Calculated properties

According to r2SCAN, TiCuIn (space group P63/mmc) has a mean atomic volume of 16.7 Å^3/atom.
At the r2SCAN's bands fitted to HSE06's (with spin-orbit coupling) level, MgGaO(BO3) (space group Pnma) shows a bandgap of the input band structure (HSE06 with SOC) of 5.29 eV.
According to r2SCAN+rVV10, MgZn$_3$S$_4$ (space group P-43m) has a mean atomic volume of 20.1 Å^3/atom.
At the r2SCAN level, HfIn4C4 (space group P-3m1) shows a mass density of 8.02 g/cc, an energy above the lowest-energy combination of other phases of 798 meV per atom, an E$_{coh}$ per atom of 4.60 eV/atom and a Fermi-level density of states of 0.10 per eV per atom.